| compound | space group | case | functional | remark | result |
|---|---|---|---|---|---|
| Cu | - | vanadium substitutional, doped with 12.5% vanadium | hybrid DFT (HSE06) | - | density of states within about 0.4 eV of the Fermi energy 0.289 states/eV per atom; spin polarization near the Fermi level -9.38 %; M_tot per cell 3.121 Bohr magnetons; maximum site-projected spin moment 2.513 Bohr magnetons |
| chalcopyrite AlCuS2 | - | Pt_Cu, site fraction 1/8 | rVV10 | doubtful: it includes the strain energy of another functional's geometry | ΔE_sub 1.85 eV |
| Cu4Ag8La | C2/m, no. 12 | - | DFT-PBEsol | - | density of states within about 0.4 eV of the Fermi energy 0.355 states/eV per atom |
| HgTl2Se2 | Pbam, no. 55 | - | r2SCAN+rVV10 | - | E_f -0.33 eV atom⁻¹ |